Formula	System	Theory	Remark	Infrared intensity per cell for polarization perpendicular to the surface [km/mol]
α-cristobalite SiO$_{2}$(101) slab bearing 4.9 single silanols (≡Si-OH) per square nanometer of surface	band of the O-H stretch of hydrogen-bonded OH bonded to Si (2 modes per cell) at the reacting site before the step Hf-O-H* + ZnEt2 → Hf-O-ZnEt* + C2H6 (earlier: HfCl4 binds at O-H and loses Cl as HCl, then H2O replaces the grafted group's Cl with OH, releasing HCl (three times)), 1.6 nm² surface cell	DFT-PBEsol	not checked against measurements	530